Y2Si2O7(111) (thortveitite structure) covered by Bi(0001) by r2SCAN+rVV10 with HSE06 band edges => electron barrier height 3.03 eV
YOF(0001) (rhombohedral oxyfluoride structure) covered by TiAl(101) by r2SCAN+rVV10 with HSE06 band edges => electron barrier height 2.02 eV
film of Hf(10-10) [P6_3/mmc] on Ba2HfS4(001) [I4/mmm] by r2SCAN+rVV10 with HSE06 band edges (remark: this method failed a lab check: a barrier's change between two metals on one substrate) => electron barrier height -0.827 eV, hole barrier height 2.45 eV
P4/mmm FePt(101) on P42/mnm FeF2(101) by r2SCAN+rVV10 with HSE06 band edges (remark: this method failed a lab check: a barrier's change between two metals on one substrate) => electron barrier height 2.09 eV, hole barrier height 1.62 eV
Cu contact to CdTe(001) by r2SCAN with HSE06 band edges (remark: this method failed a lab check: a barrier's change between two contacts on one III–V crystal; this method failed a lab check: a barrier's change between two nitrides or other such compounds on Si or Ge) => electron barrier height 0.274 eV, hole barrier height 0.969 eV [experiment: Cu on CdTe: Schottky barrier for electrons 0.82 eV (300 K, n-type; average where reported values spread), Schottky barrier for holes 0.65 eV (p-type, Br2-methanol-etched surface)]
film of Ca(100) [Fm-3m] on LaCuOS(001) [P4/nmm], fit 2 by r2SCAN+rVV10 with HSE06 band edges (remark: this method failed a lab check: a barrier's change between two metals on one substrate) => electron barrier height 1.45 eV, hole barrier height 1.41 eV
BeO(10−10) (wurtzite structure) covered by Pt(111) by r2SCAN+rVV10 with HSE06 band edges => electron barrier height 6.11 eV
film of AuSn4(001) [Ccce] on BaAu2P4(011) [Fddd] by r2SCAN+rVV10 with HSE06 band edges (remark: this method failed a lab check: a barrier's change between two metals on one substrate) => electron barrier height 0.472 eV, hole barrier height 0.294 eV